Q: What does r²SCAN+rVV10 give for Ba2TeI2 (No. 164)?
A: The net magnetic moment μ is 0.0 μB per atom.

Q: What does r²SCAN give for Pt11Zn5 (No. 10)?
A: The net magnetic moment μ is 0.0 μB per atom.

Task: estimate the r²SCAN+rVV10 result for KPtH (No. 139).
Answer: net magnetic moment μ 0.0 μB per atom

Task: estimate the r²SCAN result for SrPt2Sb2 (P4/nmm).
Answer: net magnetic moment μ 0.0 μB per atom

Q: What does r²SCAN give for Ca2PbBi2O9 (No. 148)?
A: The net magnetic moment μ is 0.0 μB per atom.

Task: estimate the PBEsol result for LaRu3B2 (P6/mmm).
Answer: net magnetic moment μ 0.0 μB per atom

Task: estimate the r²SCAN result for Pb3Br2F4 (No. 139).
Answer: net magnetic moment μ 0.0 μB per atom

Q: What does r²SCAN give for Gd2Mo3O12 (No. 32) (remark: the magnetic order is undecided)?
A: The net magnetic moment μ is 0.0 μB per atom.

Task: estimate the HSE06+D3 result for LiSrBi (Pnma).
Answer: net magnetic moment μ 0.0 μB per atom

Task: estimate the r²SCAN result for K2NiAs2 (No. 63).
Answer: net magnetic moment μ 0.0 μB per atom

Task: estimate the r²SCAN+rVV10 result for HfCl2F2 (No. 139).
Answer: net magnetic moment μ 0.0 μB per atom

Q: What does r²SCAN give for CaZnOSe (No. 186)?
A: The net magnetic moment μ is 0.0 μB per atom.